Computed values

When the reaction O-AlH2(NMe3)* + H2O → O-AlH(OH)(NMe3)* + H2 (co-reactant's ligand exchange; following O-H* + AlH3(NMe3) → O-AlH2(NMe3)* + H2; the grafted Al is bonded to one O and one OH of the surface) on hydroxylated α-Al$_{2}$O$_{3}$ (0001) with a bridging OH density of 15.3 nm⁻² (lateral cell size 1.37 nm²) is calculated with r2SCAN+rVV10 (remark: so low a frequency is only rough), the imaginary wavenumber of the transition state (lower limit) is 179 cm^-1.

We ran r2SCAN+rVV10 on the reaction O-SiH2I* + OH → O-SiHI* + H2O (hydrogen abstraction by a radical; following O-H* + SiH2I2 → O-SiH2I* + HI; the grafted Si is bonded to one O of the surface) on α-cristobalite SiO$_{2}$(101) surface with 4.9 single silanol groups/nm² (lateral cell size 1.63 nm²) (remark: the saddle may be that of another motion; so low a frequency is only rough) and found that its imaginary wavenumber of the transition state (lower limit) is 149 cm^-1.